Calculated properties

* Mg3ZnAl3Ge2 (P-62m), (10-10) surface, 11.7 Å film: r2SCAN+rVV10 γ_surf 0.92 J/m2